amorphous In-Ga-Zn oxide (In:Ga:Zn = 1:1:4), O atom (bonded to 1 Ga and 2 Zn; 2.90 Å from the defect) at an O vacancy with one H 3.6 Å away (charge -1; as H on metal; the missing O was bonded to 2 In and 2 Zn; the metals nearest to the vacant site are In at 1.8 Å, In at 2.1 Å, Zn at 2.3 Å, Zn at 2.4 Å and In at 3.5 Å); HSE06 on r2SCAN geometries (remark: such values missed their lab check; a learned potential made the glass; it may ionize in a larger cell; metals trap two of the electrons, and in HSE06 such forms are almost never as stable as charge +1); quadrupole coupling C_Q of ¹⁷O: 4.97 MHz
Si substituting for Hf at the (110) twin boundary in monoclinic HfO2, substituting for Hf 1.4 Å from the boundary plane, charge 0, one solute atom per 1.15 nm²; r2SCAN meta-GGA (remark: not checked against measurements); segregation energy from a substitutional site in bulk HfO2 (negative if bound): -0.50 eV
silver (Ag) (Fm-3m, No. 225), Mg solute atom at an Ag lattice site, coherent TB on (111),; r2SCAN (VASP); relaxation volume (far from the fault): -4.8 Å³
CH3C(CH3)NCHCH2/Ni2Al3(10-11) (Al-terminated); detailed balance with unit sticking on rev-vdW-DF2 (remark: this method missed its lab check on binding energies); log10 of the desorption rate constant in s⁻¹ (200 °C): -9.9; log10 of the desorption rate constant in s⁻¹ (300 °C): -4.7; log10 of the desorption rate constant in s⁻¹ (400 °C): -1.0
α-cristobalite SiO2(101) surface with 4.9 single silanol groups per nm², C atom (in C2H6O2Sb; bonded to 2 H, O and C) of the adsorbed product of the step O-Sb(OEt)2* + H2O → O-Sb(OH)(OEt)* + EtOH (earlier: Sb(OEt)3 binds at O-H and loses OEt as EtOH), areal coverage of 0.61 per square nanometer; HSE06 ΔSCF on r2SCAN+rVV10 geometries (remark: its lab check passed, but had no case like this; the product may have lower forms; less sure, as electrons probably drifted into a level that the hole pulls down); core-level C 1s binding energy (from the vacuum level of the adsorbate-free surface, calibrated to one measured line): 292.35 eV
the gas-phase abstraction Ir(MeCp)(chd) + O → Ir(cyclo[CH2CHCHCHCHCH])(MeCp) + OH, chd: 1,3-cyclohexadiene; ωB97X-D3(BJ); reaction entropy at 298 K and 1 bar: 32.0 J/(mol K); zero-point contribution to the reaction enthalpy: -16.0 kJ/mol
SiH3CH3 on N(CH3)2-covered, Si-terminated TaSi2(10-12) (N(CH3)2 coverage 3.9 nm⁻²), 1.53 nm² of surface per periodic cell; optB88-vdW//rev-vdW-DF2 (remark: a rough estimate, and no saddle); energy to press the molecule through the layer, relative to the gas: 0.14 eV
reaction Al(CH3)2Cl* → Al(CH3)2* + Cl* on Al-terminated RuAl(100) precovered with 1.9 tmm per nm², 1.07 nm² cell, tmm: trimethylenemethane; harmonic transition-state theory on r2SCAN+rVV10//rev-vdW-DF2 (remark: the same calculation in rev-vdW-DF2 missed its lab check on clean surfaces' barriers; the barrier may be too high, as the path starts above the reactants' lowest state; the program warned about an electronic state; may be too fast, as any rise to the separated fragments isn't counted); log10 of the forward rate constant in s⁻¹ (200 °C): 3.4; log10 of the forward rate constant in s⁻¹ (300 °C): 4.9; log10 of the forward rate constant in s⁻¹ (400 °C): 5.9; log10 of the reaction probability per collision from the gas (300 °C, if the layer doesn't block it): 0.0